Task: estimate the DFT (r2SCAN) result for Co₂InGe in Fm3̄m.
Answer: electronic density of states near the Fermi level (within about 0.2 eV) 0.369 states/eV per atom, ⟨vF⟩ 5.851 10⁵ m/s, spin polarization near the Fermi level -2.11 % and highest spin moment of any atom 0.955 μ_B

Task: estimate the DFT (r2SCAN) result for Si₂CGe in R3m.
Answer: electronic density of states near the Fermi level (within about 0.2 eV) 0.070 states/eV per atom

Q: What does DFT (PBE) give for Pd5B in I4/mmm (+2.4% uniaxial strain along [110], other dimensions held)?
A: The electronic density of states near the Fermi level (within about 0.2 eV) is 0.730 states/eV per atom, the strain energy per atom is 6.335 meV per atom and the applied uniaxial stress (σ > 0 for tension) is 5.837 GPa.

Q: What does DFT (PBE) give for Zr₂NTe in P4/mmm?
A: The electronic density of states near the Fermi level (within about 0.2 eV) is 0.759 states/eV per atom and the ⟨vF⟩ is 5.850 10⁵ m/s.

Task: estimate the vdW-DF2 result for WTiO₄ in P6̄m2 (remark: doubtful).
Answer: electronic density of states near the Fermi level (within about 0.2 eV) 0.153 states/eV per atom

Task: estimate the DFT-LDA result for ScB₃N₄ in Pmm2.
Answer: electronic density of states near the Fermi level (within about 0.2 eV) 0.180 states/eV per atom

Task: estimate the DFT-LDA result for NbWSSe3 in P3m1.
Answer: electronic density of states near the Fermi level (within about 0.2 eV) 0.463 states/eV per atom

Q: What does DFT (PBEsol) give for CaAgCoAs₂ in I4̄m2 (ε_biax = -1.5% in the (110) plane) (remark: not the ground state)?
A: The electronic density of states near the Fermi level (within about 0.2 eV) is 0.694 states/eV per atom, the spin polarization near the Fermi level is -45.98 %, the highest spin moment of any atom is 0.754 μ_B, the strain energy per atom is 1.876 meV per atom and the average in-plane stress (tensile positive) is -1.200 GPa.

Task: estimate the optB88-vdW result for IrCoNiSi₆ in I4mm (at 6 GPa).
Answer: electronic density of states near the Fermi level (within about 0.2 eV) 0.294 states/eV per atom

Task: estimate the PBE+rVV10L result for rock-salt HfN in Fm-3m (+2.25% biaxial strain in the (001) plane).
Answer: electronic density of states near the Fermi level (within about 0.2 eV) 0.318 states/eV per atom, ⟨vF⟩ 10.32 10⁵ m/s, strain energy per atom 22.58 meV per atom and average in-plane stress (tensile positive) 13.20 GPa

Task: estimate the SCAN result for Sr₂RuSnO₆ in P4/mmm.
Answer: electronic density of states near the Fermi level (within about 0.2 eV) 0.390 states/eV per atom

Q: What does vdW-DF-cx give for IrPt₃Ge₂Si₂ in Pm?
A: The electronic density of states near the Fermi level (within about 0.2 eV) is 0.261 states/eV per atom.

Q: What does DFT (PBE) give for Al3AgSn in Cm (at 2.5 GPa)?
A: The electronic density of states near the Fermi level (within about 0.2 eV) is 0.388 states/eV per atom.

Q: What does TPSS give for PdTe2 in P-3m1?
A: The electronic density of states near the Fermi level (within about 0.2 eV) is 0.488 states/eV per atom.

Q: What does DFT (PBE) give for a freestanding sheet of ZrSe₂ (same cell size and shape as TiSe₂)?
A: The electronic density of states near the Fermi level (within about 0.2 eV) is 0.233 states/eV per atom.

Task: estimate the DFT (PBEsol) result for In4ISe2S in Cm (at 1 GPa).
Answer: electronic density of states near the Fermi level (within about 0.2 eV) 0.458 states/eV per atom

Q: What does DFT (r2SCAN) give for IrCoSi₄ in R3̄m (at 2 GPa)?
A: The electronic density of states near the Fermi level (within about 0.2 eV) is 0.292 states/eV per atom.

Q: What does RPBE give for InGaBi2 in R-3m?
A: The electronic density of states near the Fermi level (within about 0.2 eV) is 0.610 states/eV per atom and the ⟨vF⟩ is 9.344 10⁵ m/s.

Task: estimate the RPBE result for NbMo5 in Cmmm.
Answer: electronic density of states near the Fermi level (within about 0.2 eV) 0.553 states/eV per atom

Q: What does DFT (r2SCAN) give for Cd₂BiAsTe₆ in P31m?
A: The electronic density of states near the Fermi level (within about 0.2 eV) is 0.550 states/eV per atom.

Q: What does DFT (r2SCAN) give for HgGeO₃ in R32 (remark: doubtful)?
A: The electronic density of states near the Fermi level (within about 0.2 eV) is 0.016 states/eV per atom.

Q: What does DFT-LDA give for η2-AlCu?
A: The electronic density of states near the Fermi level (within about 0.2 eV) is 0.198 states/eV per atom.

Q: What does MS2 give for Ni2In-type Cu₂In (at 6 GPa)?
A: The electronic density of states near the Fermi level (within about 0.2 eV) is 0.170 states/eV per atom.

Q: What does revPBE give for AgAl in P4/mmm?
A: The electronic density of states near the Fermi level (within about 0.2 eV) is 0.368 states/eV per atom and the ⟨vF⟩ is 9.142 10⁵ m/s.

Task: estimate the DFT (PBE) result for PbSi₄Ge₅ in I4̄m2 (ε_biax = +1% in the (001) plane).
Answer: electronic density of states near the Fermi level (within about 0.2 eV) 0.058 states/eV per atom, strain energy per atom 1.700 meV per atom and average in-plane stress (tensile positive) 1.139 GPa

Q: What does DFT (PBE) give for PdAu in R3̄m (ε_biax = -1% in the (101̄0) plane)?
A: The electronic density of states near the Fermi level (within about 0.2 eV) is 0.640 states/eV per atom, the ⟨vF⟩ is 5.142 10⁵ m/s, the strain energy per atom is 2.171 meV per atom and the average in-plane stress (tensile positive) is -1.929 GPa.

Q: What does rev-vdW-DF2 give for GeHfCSn in R3m?
A: The electronic density of states near the Fermi level (within about 0.2 eV) is 0.379 states/eV per atom and the ⟨vF⟩ is 7.061 10⁵ m/s.

Task: estimate the PBE+D3(BJ) result for ZrPtSe4 in P-3m1.
Answer: electronic density of states near the Fermi level (within about 0.2 eV) 0.175 states/eV per atom

Q: What does TPSS give for CuInO2 in P4mm (at 4 GPa)?
A: The electronic density of states near the Fermi level (within about 0.2 eV) is 0.293 states/eV per atom and the ⟨vF⟩ is 5.687 10⁵ m/s.

Q: What does DFT-LDA give for Ba₂LiSbO₄ in P4/mmm?
A: The electronic density of states near the Fermi level (within about 0.2 eV) is 0.414 states/eV per atom.

Task: estimate the DFT (PBEsol) result for TiCoSi in P6̄2m (-0.75% uniaxial strain parallel to [0001]).
Answer: electronic density of states near the Fermi level (within about 0.2 eV) 0.752 states/eV per atom, strain energy per atom 0.663 meV per atom and applied uniaxial stress (σ > 0 for tension) -1.627 GPa

Task: estimate the DFT (PBEsol) result for WTaNbMo₃ in Cmm2.
Answer: electronic density of states near the Fermi level (within about 0.2 eV) 0.512 states/eV per atom